r²SCAN with HSE06 band edges predicts that a zirconium substitutional on yttrium in ZnYAsO in P4/nmm, #129 (in the growth that favours it most) (remark: further charges may be stable) has a formation energy at the VBM for charge state +1 of 0.02 eV and a formation energy at the VBM for charge state 0 of 1.15 eV. PBE0 predicts that the yttrium-hydrogen pair (Y(Hf)–H(i)) in ferroelectric orthorhombic HfO2 has a donor level (0/+) above Ev of 0.83 eV and a transition level (2-/0) above Ev of 4.47 eV. DFT (r2SCAN) gives Ga4CdP4S in R3m, #160 a formation energy from the elements of -0.56 eV atom⁻¹. r²SCAN+rVV10 predicts that the (001) surface plane of Cd2TeSe in P-4m2, #115 (top layer a half layer of Cd, then Te, from the bulk band edges) has an electron affinity of 4.44 eV.